Simulation summary

1. an O dangling bond (backed by three Hf) near the interface of amorphous HfO2 on monolayer WS2, 1.5 Å into the amorphous HfO2 from interface 2: TASK (remark: one site in one model; one charge is only metastable; the same calculation in HSE06 missed its lab check) (0/-1) charge transition level above the VBM of monolayer WS2 -0.22 eV